compound	space group	functional	Fermi-level density of states [per eV per atom]
Y5MgIn4	P4/mmm	r2SCAN meta-GGA	0.53
Ni2PdBi4	C2/m	r2SCAN meta-GGA	0.44
La-Mg-Ni-Pd compound La$_{2}$Mg$_{4}$NiPd	Amm2, No. 38	r2SCAN meta-GGA	0.56
La3Pd2CuAl3	P-62m	r2SCAN meta-GGA	0.54